Simulation summary

Task: estimate the DD-RSH-CAM result for interstitial Ni in rhombohedral BaO3Ti.
Answer: nearest-neighbour Ni–O distance, charge state +4 1.78 Å, nearest-neighbour Ni–O distance, charge state +3 1.79 Å, nearest-neighbour Ni–O distance, charge state +2 1.86 Å, nearest-neighbour Ni–O distance, charge state +1 2.01 Å and nearest-neighbour Ni–O distance, charge state 0 2.01 Å

Q: What does r²SCAN give for Ni incorporated on the Sc sublattice in cubic O3Sc2 (Wyckoff 8a site, 6-fold coordinated by O, mean neighbour distance 2.12 Å)?
A: The nearest-neighbour Ni–O distance, charge state +1 is 1.93 Å, the Ni off-site displacement, q = +1 is 0.00 Å, the nearest-neighbour Ni–O distance, charge state -3 is 1.85 Å and the Ni off-site displacement, q = -3 is 1.22 Å.